Simulation summary

crystal  space group  case  method  remark  result
amorphous indium zinc oxide with an atomic In:Zn ratio of 1:2  -  O atom (bonded to 2 In and 1 Zn; 2.80 Å from the defect) at interstitial H (charge -1; as H on metal; nearest metals Zn at 1.6 Å, Zn at 1.7 Å, In at 2.8 Å, Zn at 2.8 Å and Zn at 3.3 Å)  LAK on r2SCAN geometries  such values missed their lab check; a learned potential made the glass; usually not the lowest form at this charge  quadrupole coupling C_Q of ¹⁷O 4.92 MHz
titanium carbosilicide  No. 194  one extra Sb atom, on a Si site, having kicked out the Si atom  r²SCAN  -  Bader charge of Sb -0.94 e; magnetic moment of Sb 0 μB; relaxation volume 16.4 Å³; shortest Sb-Ti distance 2.74 Å; shortest Sb-Si distance 3.13 Å
In-Ga-Zn oxide (amorphous, 2:3:1 metal atomic ratio)  -  Ga atom (with a share of the trapped electrons; neighbours O at 1.85, 1.87 and 2.06 Å; nearest metal Ga at 2.47 Å; 1.79 Å from the defect) at an O vacancy holding one H (charge -1; as H on metal; the missing O was bonded to 1 In, 2 Ga and 1 Zn; nearest metals Ga at 1.6 Å, Ga at 1.8 Å, Zn at 2.5 Å, In at 2.8 Å and Ga at 3.3 Å)  r²SCAN  not checked against measurements; a learned potential made the glass; metals trap two of the electrons, and in HSE06 such forms are almost never as stable as charge +1; without the cell's charged background, about 0.2 eV higher per unit of positive charge; with the core hole its sign may differ  initial-state Ga 1s binding-energy shift (relative to its element's mean in the defect-free film) 0.08 eV; initial-state Ga 1s binding-energy shift (relative to the same atom without the defect) 0.07 eV
Ir(111) surface with a 1/4 ML (2×2) oxygen overlayer in fcc hollow sites  -  Al atom (bonded to 3 H and N) of intact adsorbed AlH3(NMe3), coverage = 0.98/nm2  RPBE ΔSCF on r2SCAN+rVV10 geometries  not checked against measurements; at best metastable, as a reacted form is lower  core-level Al 2p3/2 binding-energy shift (relative to Al bonded to 3 H and N in gaseous AlH3(NMe3), after adding the adsorbate-free surface's work function) -0.86 eV
NH$_3$(ads) → NH$_2$(ads) + H(ads) on Rh(111) with 1.3 nm⁻² of preadsorbed hexafluoroacetylacetonate  -  1.57 nm² cell, hfac: hexafluoroacetylacetonate  harmonic transition-state theory on rev-vdW-DF2  this method missed its lab check on clean surfaces' barriers  log10 of the forward rate constant in s⁻¹ (200 °C) -3.7; log10 of the forward rate constant in s⁻¹ (300 °C) -0.7; log10 of the forward rate constant in s⁻¹ (400 °C) 1.3; log10 of the backward rate constant in s⁻¹ (300 °C, per site at unit coverages) 2.2
parallel two-layer GaSe with the top layer sliding from BccB to CaaC over an AbbA bottom layer  -  biaxial strain of -4%, stacking sequence read from the bottom up, capital letters denote anions  r2SCAN+rVV10  not checked against measurements  lattice constant (fixed at the lone layer's with this strain) 3.601 Å; change in the electrostatic potential step (vacuum above minus below) 30.9 mV; switchable 2D polarization (half the magnitude of the change in the vertical dipole per area) 0.137 pC/m; interlayer binding energy 15.54 meV/Å²; sliding barrier 10.94 meV per unit cell; sliding barrier per area 0.974 meV/Å²
cleavage of the Si–H bond in Si(SiH$_3$)F$_2$-H (Si cluster model) by aqueous NH$_2$O⁻  -  microsolvated by 3 extra waters, 1 mol/L etchant, associative route  DLPNO-CCSD(T)/CBS//B3LYP-D4 plus ωB97M-V/SMD solvation  this method missed its lab check; the change with temperature is unreliable  log10 of the Eyring rate per bond in s⁻¹ (80 °C, 1 mol/L of etchant) 2.6
alpha-aluminum(III) oxide  -  Na substituting for Al, charge 0, spin 1, about C1 symmetry, nucleus: Al with 6 O at 1.78 to 2.03 Å, 1.96 Å from the atom with the most spin, mean of 2 alike  r2SCAN on HSE06 geometries  -  quadrupole coupling eQVzz/h of ²⁷Al 4.45 MHz; net spin on the atom (in its Voronoi cell) -0.006 electrons
amorphous In-Ga-Zn oxide (In:Ga:Zn = 3:2:1)  -  In atom (bonded to 5 O; 3.12 Å from the defect) at interstitial H (charge +1; as a hydroxyl; nearest metals Zn at 2.4 Å, Ga at 2.5 Å, Zn at 2.5 Å, In at 2.9 Å and In at 3.1 Å)  LAK on r2SCAN geometries  such values missed their lab check, which had only other elements; a learned potential made the glass  quadrupole coupling C_Q of ¹¹⁵In 145 MHz
InAs  F-43m  under a constant hydrostatic tension of 2 GPa, in tension along [100], other stresses relaxed, stress and strain counted from the hydrostatic state  r²SCAN  not checked against measurements  ideal tensile strength (first peak of the true stress) 14.1 GPa; engineering tensile strain at the peak stress 35 %
substitutional nitrogen (N_O) near the interface in an amorphous Al$_2$O$_3$-on-InGa$_3$Zn$_2$O$_8$ stack, both layers amorphous  -  6.3 Å into the amorphous InGa3Zn2O8 from interface 1, at a site bonded to 1 Ga + 2 In + 1 Zn, Fermi level at the VBM of amorphous InGa3Zn2O8, against N2 molecules and O2 molecules  HISS  one site in one model; not checked against measurements  formation energy (charge 0) 4.95 eV; formation energy (charge -1) 7.44 eV
Nb diffusion along the coincidence interface of Mo(110) with Ti-terminated TiN(111)  -  matched at 14:13 surface cells, rotated by 0.8°, TiN strained by 0.2% and -2.7%  RPBE  the same calculation in r2SCAN missed its lab check; an idealized interface  migration barrier of the pair of substitutional Nb and a vacancy on Mo sites (along [-111]) 1.30 eV; migration barrier of the pair of substitutional Nb and a vacancy on Mo sites (along [1-12]) 1.30 eV
sulfur at the coincidence-lattice interface between Ru(0001) and the O-terminated (0001) face of α-quartz SiO$_2$  -  most compressed Ru site substituted (one solute per 0.82 nm²), 13:4 commensurate cells, misorientation 13.9°, SiO$_2$ strains -0.9% and -0.9%  r²SCAN  not checked against measurements; an idealized interface, with no sites tried inside the SiO2  segregation energy from a substitutional site in bulk Ru (negative if bound) -1.31 eV
2H-molybdenum(IV) selenide  -  Bi substituting for Se  r2SCAN+rVV10 with HSE06 band edges  spin-orbit coupling matters here, and is left out; this method missed its lab check  transition level above valence band (0/-1) 0.31 eV; transition level below conduction band (0/-1) 1.08 eV
H_i defect in amorphous In-W oxide, cation ratio In:W = 14:1  -  156-atom cell, configuration 6  DD-PBE0 + transition-state theory with r2SCAN prefactors  a learned potential made the glass; the activation energy is too high, to judge by measurements on In-Ga-Zn oxides  activation energy of the defect's diffusivity (charge +1, 100 to 400 °C) 1.43 eV; log10 of the diffusivity's Arrhenius prefactor in cm²/s (charge +1, 100 to 400 °C) -1.6
pristine (111) facet of Pt  -  ordered monolayer of the sulfonic acid C8H18O3S (R-SO3H → RSO3* + ½ H2, R = octyl), 3.75 molecules/nm², 1 per cell  rev-vdW-DF2  this kind of calculation missed its lab check; such changes were mostly too negative  change in work function on coating -0.26 eV
single S atom inserted into amorphous W$_2$N  -  mean across supercells, quantum tunneling not included  r2SCAN + harmonic transition-state theory  not checked against measurements; a site's energy may be too low, if the glass itself settled; the glass itself settled at a saddle, which makes this unsure; a cell of the glass isn't fully settled; the settled glass's own saddles weren't calculated, which makes the barrier unsure; a most stable site has a host atom moved to another place, and a lower one may have been missed; mostly host atoms move at a saddle, so the prefactor is poor; an unconverged hop may be higher; leaves out a cell with no converged saddle; for H in metallic glasses such barriers are mostly above the measured ones; a learned potential made the glass; may be off by several orders of magnitude  log10 of the diffusivity in m²/s (25 °C) -71.7; log10 of the diffusivity in m²/s (100 °C) -58.6; log10 of the diffusivity in m²/s (400 °C) -35.4
the aqueous conversion of [WOF3(OH)(H2O)]⁻ (distorted octahedral, doublet) to [WOF3(OH)]⁻ (trigonal bipyramidal, doublet)  -  balanced by liquid water  PBE0-D3(BJ)/SMD//B3LYP-D4 with no outer waters  not checked against measurements  standard Gibbs energy change at 25 °C -2.3 kJ/mol
the reaction CH3CH2I* → CH3CHI* + H* on Ru(0001) precovered with 5.9 CH3 per nm²  -  1.02 nm² cell  RPBE//rev-vdW-DF2  the barrier may be too high, as the path starts above the reactants' lowest state; the clean surface's value is doubtful  energy of the transition state less that on the clean surface, both relative to the gas 1.53 eV
zinc monoselenide  -  Cl substituting for Se next to Li substituting for Zn, net charge 0 e  r²SCAN  such values missed their lab check, which had only other elements  initial-state Zn 2p binding-energy shift from the perfect crystal (mean over 3 atoms 3.1 Å from the defect's centre) 0.29 eV; initial-state Se 3d binding-energy shift from the perfect crystal (mean over 3 atoms 3.2 Å from the defect's centre) -0.52 eV; initial-state Zn 2p binding-energy shift from the perfect crystal (mean over 5 atoms 4.2 Å from the defect's centre) -0.11 eV; initial-state Se 3d binding-energy shift from the perfect crystal (mean over 3 atoms 4.9 Å from the defect's centre) 0.15 eV; initial-state Zn 2p binding-energy shift from the perfect crystal (mean over 2 atoms 5.2 Å from the defect's centre) -0.16 eV
Ge(GeH$_3$)(OH)F-GeH$_3$ + F⁻ reaction in water (Ge-Ge cleavage, Ge cluster model)  -  microsolvated by 3 extra waters, 1 mol/L etchant, associative route  ωB97M-V/C-PCM//B3LYP-D4  this method missed its lab check; the change with temperature is unreliable; ωB97M-V's barriers for Ge and SiGe are far above those from measured etch rates  log10 of the Eyring rate per bond in s⁻¹ (80 °C, 1 mol/L of etchant) -5.9
HfO$_2$ in the polar orthorhombic Pca2_1 structure with Al replacing 6.25% and Gd replacing 6.25% of the cations, charge-balanced by vacancies on 3.12% of the O sites  -  zero stress, single Hf$_{28}$Al$_2$Gd$_2$O$_{62}$ SQS cell, homogeneous polarization switching with polar and spacer layers interchanged  HSE06 on r2SCAN+rVV10 geometries  the polar phase is strongly distorted; 4f levels left out  calculated band gap (at the transition state) 5.53 eV
ScAl  Pm-3m  Ni on Al's site, rich limits set by the pure elements or spontaneous vacancies, ignoring other compounds  r²SCAN  not checked against measurements  solution energy (Sc-rich, Ni from bulk Ni) -0.78 eV; solution energy (Al-rich, Ni from bulk Ni) 0.20 eV
the reaction HfCp2Cl2* + Si* → HfCp2Cl* + SiCl* on Si-terminated HfSi(210) (axes b < c < a)  -  -  RPBE//rev-vdW-DF2  this method puts whole depositions too far uphill  reaction energy (each species adsorbed separately) 0.93 eV
the reaction SiH3CH3* → CH3* + SiH3* on Si-terminated tetragonal MoSi2(112) precovered with 1.8 C6H6 per nm²  -  1.65 nm² cell  RPBE//rev-vdW-DF2  not checked against measurements; an adsorbed state may be short-lived  reaction energy (each species adsorbed separately) -0.40 eV
the aqueous oxidation of the Ge-H bond of GeH(SiH3)2-H (a cluster model of SiGe) by H2O2 with NH3  -  3 further explicit waters, etchant at 1 mol/L, its parts already together, one-step oxidation  PBE0-D3(BJ)/SMD//B3LYP-D4  this method missed its lab check  Gibbs energy of the reactant complex relative to the separated reactants (25 °C) 25.3 kJ/mol; Gibbs energy of the transition state relative to the separated reactants (Ge-O forms, H-O forms, Ge-H breaks, O-O breaks and H transfer, 25 °C) 128.2 kJ/mol; Gibbs energy of the product complex relative to the separated reactants (25 °C) -326.9 kJ/mol
tetragonal (P4mm) BaTiO$_3$(001) sandwiched between short-circuited Al(001) electrodes  -  17 cation planes thick, ending in BaO, fcc Al strained to fit the film, started as one domain, polarity named as it started  PBEsol on r2SCAN+rVV10 geometries  not checked against measurements; the film split into two opposed domains, so its polarization and field are only means; an electrode reconstructed; sensitive to spin; carriers spilled into the film in r2SCAN+rVV10, so barriers and fields reflect a pinned band edge, not the interface; rough, as the potential in the film isn't linear  out-of-plane electric field in the film (negative if it opposes the polarization) 0.0 MV/cm
single Ru adatom on bare rutile TiO2(110)  -  -  transition-state theory on PBEsol with r2SCAN+rVV10's prefactor  the same calculation in r2SCAN+rVV10 missed its lab check on barriers; the adatom is metastable, as it's lower once it enters or rearranges the surface; assumes that the spin changes freely along the path; depends on the slab's thickness  rate per path of hopping in the easiest direction (25 °C) 6.2e+06 s⁻¹; rate per path of hopping in the easiest direction (100 °C) 9.7e+07 s⁻¹; rate per path of hopping in the easiest direction (250 °C) 2.2e+09 s⁻¹; rate per path of hopping in the easiest direction (400 °C) 1.3e+10 s⁻¹
gaseous HfCl2(NH3)⁻  -  doublet, in loosely held pieces, anion of: amminedichlorohafnium  ωB97X-D3(BJ)  -  Hirshfeld charge on the Hf atom -0.20 e; least positive Hirshfeld charge on one Cl atom -0.37 e; most positive Hirshfeld charge on one Cl atom -0.35 e; Hirshfeld spin population on the Hf atom 0.98; Hirshfeld spin population on each Cl atom 0.01
ordered Hf$_{0.5}$Zr$_{0.5}$O$_2$  No. 7  Si substituting for Hf next to interstitial O, polar orthorhombic phase, Hf and Zr in alternate (001) planes, charge -2, at a 3-fold site of O, C1 symmetry, further mode above the host's phonon bands: the only one, largest on an O with 1 Hf, 2 Zr and 1 O as neighbours  r²SCAN  -  harmonic wavenumber 800 cm-1
hydrogen-passivated Si(100)-2×1 surface with a single H on every dimer atom  -  surface Si atom (bonded to H and 2 Si; level with the adsorbate-free surface's top heavy atom) beside adsorbed atomic F, coverage = 0.85/nm2  r2SCAN+rVV10  a bond of the surface opens  bond length Si-H 1.49 Å; shortest bond length Si-Si 2.31 Å; longest bond length Si-Si 2.32 Å
c-boron nitride  -  missing B atom next to the H interstitial, charge -1, spin 1/2, about Cs symmetry, nucleus: B with 4 N at 1.49 to 1.60 Å, 3.06 Å from the atom with the most spin, mean of 2 alike  PBEsol on HSE06 geometries  -  isotropic ¹¹B hyperfine coupling a -3.27 MHz; axial ¹¹B hyperfine coupling b (A∥ = a + 2b) 0.62 MHz; quadrupole coupling eQVzz/h of ¹¹B -1.00 MHz; net spin on the atom (in its Voronoi cell) 0.000 electrons